Calculated properties

NdSe3 [Cmcm], fixed NdTe3 cell; HSE06+D3(BJ); highest spin moment of any atom 2.855 μ_B